DFT results

PBEsol0 run on FeScO3 (R32), neutral O vacancy (next to 2 Fe and 2 Sc), 40-atom cell (remark: doubtful) finished: theoretical widest band gap in the vicinity of the Fermi level = 2.143 eV
SevenNet-0 (machine-learned potential) run on WB (#15), neutral missing W atom (V_W), 32-atom cell, B-rich finished: formation energy E_f = 0.1 eV
SevenNet-0 (machine-learned potential) run on HfTiC (#160) finished: Voigt–Reuss–Hill shear modulus = 43.37 GPa, Hill-averaged Young's modulus = 116.8 GPa, C11 = 251.4 GPa, C12 = 91.43 GPa, C13 = 78.77 GPa, C33 = 163.8 GPa
GGA-PBEsol run on ordered Si0.5Ge0.5 (#44), Sb at the Ge position (Sb_Ge), 1 in 16 finished: substitution energy = 0.7 eV
r²SCAN run on B2 RuAl, neutral missing Al atom (V_Al), 32-atom cell finished: DOS within ~0.4 eV of E_F = 0.808 states/eV per atom
PET-OMat-S (machine-learned potential) run on ScGa2AlO6 (#146), Sn at the Ga position (Sn_Ga) (site 2 of 2), 1 in 8 finished: substitution energy = 1.7 eV
GGA-PBE run on GdInN2 (#166), neutral antisite Gd on the In sublattice (Gd_In), 28-atom cell, from the pure elements finished: formation energy E_f = -3.4 eV
GGA-PBE run on VTaC2 (#123), (110) facet, 8.7 Å film finished: DOS within ~0.2 eV of E_F = 0.542 states/eV per atom
WC run on TiSi (#194) finished: mean Fermi speed = 2.933 10⁵ m/s
PBE+D3(BJ) run on ordered Mg0.5Cd0.5Se0.25S0.75 (#8) (remark: doubtful: it includes the strain energy of another functional's geometry) finished: E_form = -1.0 eV atom⁻¹
PW91 run on SiC (Pm) finished: theoretical energy gap = 0.0 eV [experimental value: SiC (phase not stated): band gap 2.9 eV]
DFT-LDA run on CoNiAl2 (#123) finished: average volume per atom = 11 Å³/atom
GGA-PBE run on pyrite-type SiP2 (Pa-3), B substituting for P, 1 in 16 finished: DOS within ~0.4 eV of E_F = 0.211 states/eV per atom
rSCAN run on YCl3 (#12), two-dimensional (2D) nanosheet, 1 layer finished: CBM depth below vacuum = 3.3 eV
GGA-PBEsol run on CuZnO2 (#51), (110) facet, 5.9 Å film finished: mean distance to the closest neighbouring atom = 1.866 Å, film thickness (nucleus to nucleus) = 3.196 Å, shortest interatomic contact = 1.782 Å
GGA-PBE run on InGa2N3 (#44) finished: average volume per atom = 13 Å³/atom